According to PBEsol+D3(BJ), SnCl₃Br [Pmn2₁] has a conduction-band effective mass of 0.92 mₑ.
According to DFT (LDA), Rb₂NiBr₅ [I4mm] (remark: doubtful: it includes the strain energy of another functional's geometry) has an E_form of -1.29 eV per atom.
According to WC, neptunium [P4/nmm] ((001) biaxial strain, ε = +3.6%) has a density of electronic states g(E) within roughly 0.2 eV on either side of the Fermi level of 2.822 states/eV per atom and an average vF of 1.692 10⁵ m/s.
At the hybrid DFT (HSE06) level, Pb₆SiO₈ [F4̄3m] shows a calculated smallest direct gap of 3.477 eV.
At the SevenNet-0 (machine-learned potential) level, Mg₄GaSn₅ [P4/mmm] shows an E_form of -0.08 eV per atom.
At the DFT (r2SCAN) level, K₃Na₂Br₅ [I4/mmm] shows a conduction-band effective mass of 0.38 mₑ.
According to DFT (LDA), TiSCl [C2/m] (remark: doubtful: it includes the strain energy of another functional's geometry) has an E_form of -1.69 eV per atom.
At the rev-vdW-DF2 level, PuCo₂ [Fd3̄m] (remark: doubtful: the run may have ended in a false, metastable or unconverged electronic or spin state) shows a net magnetization of 0.00 μB/atom.
At the GFN1-xTB (tight binding) level, Ga₆NP₄As [P3m1] shows a stiffness matrix element C44 of 28.98 GPa, a Poisson's ratio from the Hill-averaged bulk and shear moduli of 0.281, a Vickers hardness predicted by an empirical model of 5.329 GPa, a polycrystalline longitudinal sound velocity of 5.309 km s⁻¹, a shear sound speed (polycrystalline) of 2.929 km s⁻¹ and a Debye temperature derived from elastic moduli of 350.9 K.
At the PET-OMat-S (machine-learned potential) level, Zr3TiPt4Pd8 [I4/mmm] shows an atomic volume of 16.1 Å3/atom.
According to rVV10, 3R-tantalum carbosulfide ((0001) biaxial strain, ε = +1%) has an atomic volume of 16.5 Å3/atom.
According to MS-PBEl, CsRbP₂O₅ [P1] (remark: doubtful) has a conduction-band effective mass of 3.61 mₑ.
According to PET-OMAD-S+D3(BJ) (machine-learned potential), Al2SeSCl2 [Pm] (+2.4% uniaxial strain along [010]) has a strain energy of 2.831 meV atom⁻¹ and a uniaxial normal stress (compression negative) of 1.573 GPa.
At the vdW-DF-cx level, InAl₃N₂P₂ [P3m1] (remark: doubtful: it includes the strain energy of another functional's geometry) shows an E_form of -0.53 eV per atom.
At the DFT (r2SCAN) level, CdZn4SeTe4 [Imm2] shows an E_form of -0.61 eV per atom.
At the DFT-PBEsol level, cubic AlBiO₃ shows a calculated bandgap of 1.54 eV.
According to hybrid DFT (HSE06), SnGe₄C [Cm] (ε_[001] = -1%, uniaxial) has a density of electronic states g(E) within roughly 0.2 eV on either side of the Fermi level of 0.061 states/eV per atom.
According to DFT-PBEsol, Mg₂Zr₂CoPdIn₂ [P4̄m2] has an atomic volume of 18.2 Å3/atom.
At the PET-OMAD-S+D3(BJ) (machine-learned potential) level, Al₇As₅Sb₂ [R3m] shows an E_form of -0.24 eV per atom.
According to GAM, Zn3STe2 [P3m1] has an atomic volume of 27.8 Å3/atom.
According to MEAM (force field), Mn₁₃Fe₃ [Amm2] ((100) biaxial strain, ε = +1.2%) has an atomic volume of 12.4 Å3/atom.
According to DFT (r2SCAN), Hf₂TiPd₂Ni₂Sb₄ [Pm] (at p = 8 GPa) has a density of electronic states g(E) within roughly 0.4 eV on either side of the Fermi level of 0.350 states/eV per atom.
According to MACE-MPA-0+D3(BJ) (machine-learned potential), LiCuBi₂O₂S₂ [P4̄m2] (remark: without LO-TO splitting) has a highest optical phonon frequency at Γ of 437 1/cm.
At the DFT-PBEsol level, Mg₂HgCdSe₄ [P3m1] shows a conduction-band effective mass of 0.08 mₑ.
According to hybrid DFT (HSE06), Zr₆CrSb₂ [P6̄2m] (ε_[11̄00] = -1.5%, uniaxial) has a density of electronic states g(E) within roughly 0.2 eV on either side of the Fermi level of 0.500 states/eV per atom, a strain energy of 1.817 meV atom⁻¹ and a uniaxial normal stress (compression negative) of -1.359 GPa.
According to HSE06+D3, C₈H₁₂Cl₄N₄O₂V₂ [P1̄] (at p = 0.5 GPa) has a largest local magnetic moment (spin contribution) of 1.047 μB.
According to MACE-MPA-0 (machine-learned potential), Fe2AsCl [R3m] (remark: without LO-TO splitting) has a highest optical phonon frequency at Γ of 254 1/cm.
According to MACE-MPA-0+D3(BJ) (machine-learned potential), InScZnO₄ [R3m] (remark: without LO-TO splitting) has a highest optical phonon frequency at Γ of 585 1/cm.
At the r2SCANh level, alpha-tetrathiafulvalene (C₆H₄S₄) shows a calculated smallest direct gap of 2.067 eV.
At the DFT-PBEsol level, Pd3Zn2In [P4/mmm] (-3.6% uniaxial strain along [100], other dimensions held) shows a density of electronic states g(E) within roughly 0.2 eV on either side of the Fermi level of 0.327 states/eV per atom, a strain energy of 10.60 meV atom⁻¹ and a uniaxial normal stress (compression negative) of -6.972 GPa.
At the DFT (r2SCAN) level, B2 HfRu [Pm-3m] (+3% uniaxial strain along [111], other dimensions held) shows a density of electronic states g(E) within roughly 0.2 eV on either side of the Fermi level of 0.184 states/eV per atom, an average vF of 7.246 10⁵ m/s, a strain energy of 13.82 meV atom⁻¹ and a uniaxial normal stress (compression negative) of 8.805 GPa.
At the DFT (r2SCAN) level, Ta₇Mo [I4/mmm] ((001) biaxial strain, ε = +1%) shows an out-of-plane strain ε⊥ for the (001) orientation of -1.187 %.